DFT results

At the HSE06 hybrid DFT level, the (100) surface plane of IrPdZnSn (space group I-4m2, No. 119) (8.3 Å thick film) shows a calculated band gap of 0.00 eV.
According to TM, RhCuAl2 (space group Cmme, No. 67) has a density of states within about 0.4 eV of the Fermi level of 0.119 states/eV per atom.
At the DFT-LDA level, a neutral Hf vacancy (3-fold site) in Hf2Ti6C5 (space group Cm) (26-atom cell) shows a density of states within about 0.4 eV of the Fermi level of 0.631 states/eV per atom.
At the DFT (PBEsol) level, the (001) surface of AgIn4 (space group I4/m) (9.8 Å film) (remark: doubtful: the cells may differ in a second way, such as a distortion that only some of them made, so their differences needn't come from the stated change) shows a density of states within about 0.2 eV of the Fermi level of 0.373 states/eV per atom.